First-principles data

electron-impact cracking of RuF(CO)$_{4}$ gas to Ru(CO)$_{4}$⁺ + F + 2e⁻ was studied in PBE0-D3(BJ)//ωB97X-D3(BJ) (remark: not checked against measurements), where its minimum energy thermochemically required for the reaction at 0 K equals 10.87 eV.
An O atom (bonded to 1 In, 2 Ga and 1 Zn; 2.52 Å from the defect) at interstitial H (charge -1; as H on metal; nearest metals Ga at 1.8 Å, In at 2.0 Å, Zn at 2.3 Å, Ga at 2.9 Å and In at 3.2 Å) in amorphous-phase InGaZnO$_{4}$ was studied in LAK on r2SCAN geometries (remark: such values missed their lab check; a learned potential made the glass; usually not the lowest form at this charge; includes a lasting rearrangement of the glass; the sign means little, as η is near 1), where its ¹⁷O quadrupole coupling C_Q (eQV_zz/h) equals -1.14 MHz.
Within ωB97M(2) with measured sublimation enthalpies, the reaction Mo(CH2CHCH2)Cp(CO)2(g) + 8 NH3(g) → Mo(s) + 8 HCN(g) + 2 CO(g) + 13 H2(g) (remark: the same calculation in ωB97M-V missed its lab check) is found to have an enthalpy change of the reaction at 298 K of 14.61 eV.
the reaction CCHCH2CHCCH2CH2CO* → CCHCH2CHCCHCH2CO* + H* on Ir(111) was studied in optB88-vdW//rev-vdW-DF2 (remark: the same calculation in rev-vdW-DF2 missed its lab check), where its E$_{TS}$ − E$_{IS}$, with the adsorbed reactant as initial state equals 1.07 eV.